Formula  Symmetry  System  Theory  Result
tetragonal WRuCo2  P4/mmm, No. 123  neutral Ru vacancy (V_{Ru}), cell size N_atoms = 32  GGA-PBEsol  DOS within ~0.4 eV of E_F 0.900 states/eV per atom
cubic Fe13Si3  Pm-3m, No. 221  -  HISS  DOS within ~0.4 eV of E_F 0.256 states/eV per atom; near-E_F spin polarization -13.71 %; largest atomic spin magnetic moment 3.203 μ_B
rhombohedral Ti3AlC  R-3m, No. 166  Mo at the Al position (Mo_{Al}), site fraction 1/7  r²SCAN+rVV10  DOS within ~0.4 eV of E_F 0.562 states/eV per atom
Hf3Ta2NbC6  P-1  -  r²SCAN  DOS within ~0.4 eV of E_F 0.262 states/eV per atom
tetragonal Be4B  P4/nmm, No. 129  neutral Be vacancy (V_{Be}) (11-fold site), cell size N_atoms = 40  r²SCAN  DOS within ~0.4 eV of E_F 0.104 states/eV per atom
tetragonal Hf3Zr2C2N3  I4mm, No. 107  neutral C vacancy (V_{C}) (next to 5 Hf and 1 Zr), cell size N_atoms = 50  r²SCAN+SOC  DOS within ~0.4 eV of E_F 0.252 states/eV per atom
hexagonal Ni2Ge  P6_3/mmc, No. 194  Al at the Ni position (Al_{Ni}) (14-fold site), 8.33% Al-doped  optB86b-vdW  DOS within ~0.4 eV of E_F 0.477 states/eV per atom
HfNb6MoN8  Pmm2  -  r²SCAN  DOS within ~0.4 eV of E_F 0.239 states/eV per atom
Cu2Sb-type MnAlGe  -  Sn at the Ge position (Sn_{Ge}), 25% Sn-doped  LDA  DOS within ~0.4 eV of E_F 0.603 states/eV per atom; near-E_F spin polarization -24.29 %; cell spin magnetic moment 7.583 μ_B; largest atomic spin magnetic moment 2.077 μ_B
AuAg15In4  P4/mmm  Ga substituting for In (site 2 of 2), 1 in 8  r²SCAN+D3(BJ)-ATM+SOC  DOS within ~0.4 eV of E_F 0.295 states/eV per atom
triclinic Mg2In4Ga  P1, No. 1  Si at the In position (Si_{In}) (site 8 of 8), site fraction 1/16  LDA  DOS within ~0.4 eV of E_F 0.411 states/eV per atom
SrPdSb  I41md  neutral Sb vacancy, 30-atom cell  r²SCAN  DOS within ~0.4 eV of E_F 0.438 states/eV per atom
orthorhombic La4SbSe2S  Imma, No. 74  neutral La vacancy (V_{La}) (next to 2 S, 1 Sb and 3 Se), cell size N_atoms = 32  HSE  DOS within ~0.4 eV of E_F 0.366 states/eV per atom
orthorhombic BaNi2Cu3  Cmcm, No. 63  -  r²SCAN+rVV10  DOS within ~0.4 eV of E_F 0.704 states/eV per atom
tetragonal Mn2Pt9Sn  P4/mmm, No. 123  neutral Pt vacancy (V_{Pt}) (site 4 of 4), cell size N_atoms = 24  r²SCAN  DOS within ~0.4 eV of E_F 0.634 states/eV per atom; near-E_F spin polarization 15.97 %; cell spin magnetic moment 18.44 μ_B; largest atomic spin magnetic moment 4.198 μ_B
TiCu3Zn4  P4/mmm  neutral Zn vacancy, 32-atom cell  SOGGA  DOS within ~0.4 eV of E_F 0.535 states/eV per atom
tetragonal MgHfAl2  P4/mmm, No. 123  neutral Mg vacancy (V_{Mg}), cell size N_atoms = 32  r²SCAN+rVV10+SOC  DOS within ~0.4 eV of E_F 0.305 states/eV per atom
hexagonal WRh3  P6_3/mmc, No. 194  Pd at the W position (Pd_{W}), site fraction 1/6  GGA-PBEsol  DOS within ~0.4 eV of E_F 0.894 states/eV per atom
orthorhombic Ba2Mg4GaSn3  C222, No. 21  Cd at the Mg position (Cd_{Mg}) (site 2 of 3), site fraction 1/12  GAM  DOS within ~0.4 eV of E_F 0.374 states/eV per atom
orthorhombic NiPt3TiSi3  Cmm2, No. 35  -  SOGGA  DOS within ~0.4 eV of E_F 0.542 states/eV per atom
monoclinic Pd7AuIn4  Cm, No. 8  long dopant–dopant distance  N12  DOS within ~0.4 eV of E_F 0.344 states/eV per atom
trigonal HfTa2Cr8Al  P3m1, No. 156  Nb at the Ta position (Nb_{Ta}) (next to 12 Cr, 3 Hf and 1 Ta), site fraction 1/6  GGA-PBEsol  DOS within ~0.4 eV of E_F 0.798 states/eV per atom
NiAs-type AlP  P63/mmc  Pd substituting for Al, 1 in 24  r²SCAN  DOS within ~0.4 eV of E_F 0.143 states/eV per atom
orthorhombic MgZr2N3  Pnma, No. 62  -  r²SCAN+rVV10  DOS within ~0.4 eV of E_F 0.164 states/eV per atom
L10 FePt  P4/mmm  In substituting for Fe, 1 in 16  r²SCAN  DOS within ~0.4 eV of E_F 0.591 states/eV per atom; near-E_F spin polarization -55.14 %; cell spin magnetic moment 53.58 μ_B; largest atomic spin magnetic moment 3.320 μ_B
tetragonal PtAlO4  I4_1md, No. 109  neutral antisite Pt on the Al sublattice (Pt_{Al}), cell size N_atoms = 24  HSE03+SOC  DOS within ~0.4 eV of E_F 0.309 states/eV per atom
trigonal Co3Cu4Al  P3m1, No. 156  Pt at the Co position (Pt_{Co}) (site 2 of 3), 16.7% Pt-doped  WC  DOS within ~0.4 eV of E_F 0.712 states/eV per atom; near-E_F spin polarization -50.03 %; cell spin magnetic moment 8.338 μ_B; largest atomic spin magnetic moment 1.706 μ_B
cubic TaCo2  Fd-3m, No. 227  Li at the Ta position (Li_{Ta}), site fraction 1/8  HSE  DOS within ~0.4 eV of E_F 0.455 states/eV per atom; near-E_F spin polarization 10.33 %; largest atomic spin magnetic moment 2.269 μ_B
rhombohedral Sr2Rh3Sn  R-3m, No. 166  Na at the Sr position (Na_{Sr}), site fraction 1/8  rev-vdW-DF2  DOS within ~0.4 eV of E_F 0.779 states/eV per atom
rhombohedral Ti2CSb  R-3m, No. 166  N at the C position (N_{C}), site fraction 1/7  r²SCAN+SOC  DOS within ~0.4 eV of E_F 0.790 states/eV per atom
trigonal Ni6AuAg3In2  P3m1, No. 156  neutral Ni vacancy (V_{Ni}) (next to 2 Ag, 1 Au, 3 In and 4 Ni), cell size N_atoms = 36  HISS  DOS within ~0.4 eV of E_F 0.404 states/eV per atom
CaMnRuSi2  I-4m2  Al substituting for Si, 1 in 10  r²SCAN  DOS within ~0.4 eV of E_F 0.491 states/eV per atom; near-E_F spin polarization -16.31 %; cell spin magnetic moment 13.94 μ_B; largest atomic spin magnetic moment 3.252 μ_B